First-principles data

- LaCo2SiAs in I4mm: PBEsol+DMFT max. long-lived d moment (PM state) 0.442 Bohr magnetons, max. d-shell μ_inst 1.431 Bohr magnetons, quasiparticle mass renormalisation 1.774